First-principles data

r2SCAN gives a Ga atom (neighbours O at 1.95, 1.99 and 2.02 Å; H at 1.56 and 1.85 Å; nearest metal Ga at 2.94 Å; 1.56 Å from the defect) at an O vacancy holding two H (charge 0; as two H on metals; the missing O was bonded to 1 Ga and 2 Zn; nearest metals Ga at 1.8 Å, Zn at 2.0 Å, Zn at 2.8 Å, In at 2.9 Å and Ga at 3.7 Å) in low-density non-crystalline InGaZnO₄ (mass density 4.75 g/cm³) (remark: such values missed their lab check; a learned potential made the glass) a quadrupole coupling C_Q of ⁷¹Ga of -37.7 MHz and a field-gradient asymmetry η of 0.85.